Simulation summary

Compound, Symmetry, Case, Method, Highest phase-matchable effective SHG coefficient at 800 nm [pm/V], Nonlinear optical figure of merit d²/n³ for phase matching at 800 nm [pm²/V²], Powder-averaged SHG coefficient at 800 nm [pm/V], Maximum SHG coefficient d for parallel pump and harmonic polarizations at 800 nm [pm/V]
NIO5, Cm, wavelength: 800, "at 800 nm, r2SCAN carried to HSE06's gap by Miller's rule", 10.02, 20.19, 10.83, 21.28